Calculations on the (110) surface of Au8Ag3In2 (space group Cmmm) (14.0 Å film) with AM05 (remark: doubtful) yield an electronic density of states near the Fermi level (within about 0.2 eV) of 0.301 states/eV per atom.

Calculations on La4RhGa3 (space group Pmm2) with r2SCAN yield an electronic density of states near the Fermi level (within about 0.4 eV) of 0.883 states/eV per atom.

Calculations on the (10-10) surface of Sr2Mg6Zn3 (space group P-62m) (14.7 Å film) with HSE12s (remark: doubtful) yield an electronic density of states near the Fermi level (within about 0.2 eV) of 0.548 states/eV per atom.

With r2SCAN, we obtain for a Ti atom occupying an Al lattice site in aluminum diboride (AlB2) (space group P6/mmm) (1 in 24) an electronic density of states near the Fermi level (within about 0.4 eV) of 0.114 states/eV per atom.

With r2SCAN, we obtain for the (10-11) surface of Mg8ScPt6 (space group R-3) (12.3 Å film) an avg. NN distance r_NN of 2.647 angstrom, a distance between the top and bottom atomic planes of the slab of 11.37 angstrom and a shortest interatomic contact of 2.587 angstrom.

With SevenNet-l3i5 (machine-learned potential), we obtain for NiRh2Pd2 (space group Cm) a polycrystalline transverse sound velocity of 2.377 km s⁻¹ and a Θ_D (elastic) of 329.3 K.

Calculations on a (110) film of Au3Pt (about 8 Å thick ({100} on the underlying cubic axes)) with PBEsol yield an a-axis lattice constant of 4.072 angstrom, a length of lattice vector b of 8.050 angstrom, an avg. NN distance r_NN of 2.792 angstrom and a separation of the outermost nuclei along the surface normal of 6.171 angstrom.

With PBEsol, we obtain for AlCo3Ti2 (space group Cmmm) an electronic density of states near the Fermi level (within about 0.4 eV) of 0.780 states/eV per atom, a spin polarisation in the vicinity of the Fermi level of 19.46 % and a highest spin moment of any atom of 0.691 μB.